{"compound": "Nb-Fe compound Nb5Fe", "space_group": "P4/mmm", "system": "biaxially strained by +0.8% in the (001) plane", "method": "HSE06 hybrid DFT", "remark": "without LO-TO splitting", "highest phonon wavenumber at q = 0 (without LO–TO splitting) [cm^-1]": 237}
{"compound": "Ge2HfO8Zr", "space_group": "Cm", "system": "15 GPa", "method": "HSE06 hybrid DFT", "atomic volume [Å^3/atom]": 11}